Simulation summary

r2SCAN+D3(BJ) run on monoclinic C₈H₁₈N₂S₄ (C2/m, no. 12) finished: effective mass of electrons = 1.55 mₑ
HSE run on trigonal ordered Sn₀.₅Si₀.₃₇₅Ge₀.₁₂₅ (P3m1, no. 156) finished: calculated band gap = 0.77 eV
HSE run on tetragonal TlRb₂Cl₅ (I4mm, no. 107) finished: mass density = 3.208 g cm⁻³, nearest-neighbor distance averaged over all atoms = 2.759 angstrom, lattice parameter a = 7.778 angstrom, c-axis lattice parameter = 9.455 angstrom, average Rb-site bond length (10 nearest neighbors) = 3.692 angstrom
BLYP+D3(BJ) run on tetragonal SnMg₂SiAs₄ (I4̄, no. 82), +2% biaxial strain in the (100) plane finished: hole effective mass (harmonic mean over directions) = 0.204 mₑ
LAK run on BaRa2Ga3Si3H3 (R3) finished: calculated band gap = 1.10 eV
LDA run on Y2N3 (P-3m1) finished: ΔHf = -0.77 eV/atom
RPA@r2SCAN run on tetragonal AuRhNb (I4mm, no. 107) finished: ΔHf = -0.33 eV/atom
r2SCAN+D4 run on C10H12N2O4 (P-1) finished: hole effective mass (harmonic mean over directions) = 1.892 mₑ